{"compound": "NbP", "space_group": "P-6m2", "system": "(11-20) surface, 11.5 Å film", "method": "PBEsol", "surface formation energy [J/m2]": 2.63}
{"compound": "tetragonal barium peroxide (110) surface", "space_group": "#139", "system": "10.7 Å slab", "method": "PET-MAD-S 1.6+D3(BJ) (machine-learned potential)", "surface formation energy [J/m2]": 0.64}
{"compound": "rhombohedral ordered InP₀.₂As₀.₈ (112̄0) surface", "space_group": "#160", "system": "4.3 Å slab", "method": "PBEsol", "surface formation energy [J/m2]": 0.47}
{"compound": "hexagonal intermetallic InSn (101̄0) surface", "space_group": "#194", "system": "12.0 Å slab", "method": "MACE-MPA-0 (machine-learned potential)", "surface formation energy [J/m2]": 0.29}
{"compound": "TaGe2", "space_group": "P6222", "system": "(0001) surface, 4.5 Å film", "method": "PBEsol", "surface formation energy [J/m2]": 1.82}
{"compound": "BiSeCl", "space_group": "Pnma", "system": "(001) surface, 7.5 Å film", "method": "AM05", "remark": "doubtful: it includes the strain energy of another functional's geometry", "surface formation energy [J/m2]": 0.09}
{"compound": "tetragonal intermetallic FeCo₂ (001) surface", "space_group": "#139", "system": "5.3 Å slab", "method": "LDA", "remark": "doubtful: it includes the strain energy of another functional's geometry", "surface formation energy [J/m2]": 3.28}
{"compound": "Zr2N", "space_group": "P42/mnm", "system": "(100) surface, 10.7 Å film", "method": "PBEsol", "surface formation energy [J/m2]": 2.62}
{"compound": "orthorhombic In₂NAs (100) surface", "space_group": "#31", "system": "5.8 Å slab", "method": "PBEsol", "remark": "doubtful: it includes the strain energy of another functional's geometry", "surface formation energy [J/m2]": 0.67}
{"compound": "TaSiAs", "space_group": "P4/nmm", "system": "(100) surface, 7.0 Å film", "method": "r2SCAN+rVV10", "remark": "doubtful: it includes the strain energy of another functional's geometry", "surface formation energy [J/m2]": 2.27}
{"compound": "orthorhombic intermetallic TaW (010) surface", "space_group": "#65", "system": "4.6 Å slab", "method": "PBE", "surface formation energy [J/m2]": 2.75}
{"compound": "MoCo3", "space_group": "Pm-3m", "system": "(111) surface, 4.1 Å film", "method": "PBE", "remark": "doubtful: it includes the strain energy of another functional's geometry", "surface formation energy [J/m2]": 2.35}